DFT results

formula; system; functional; remark; position of the slab's highest filled level prior to reaction, with the vacuum level set to zero [eV]; E_LUMO − E_vac of the slab before reaction [eV]; change in outward dipole moment per cell from the initial surface to the transition state [e Å]
α-cristobalite SiO2(101) surface with 4.9 NH2 groups per nm²; "etch step (*O)SiF3 + Cl2(g) → *OCl + SiClF3(g) (Cl2 breaking the last Si-O back bond; once the site has reacted with 2 HF), 1.63 nm² cell"; r²SCAN+rVV10; the surface is metastable, as it has a lower form; -6.18; -0.70; -0.16